Computed values

At the rVV10 level, zinc-blende SiGe (remark: doubtful: it includes the strain energy of another functional's geometry) shows a total-energy difference E − E_I-4m2 of -383.5 meV atom⁻¹.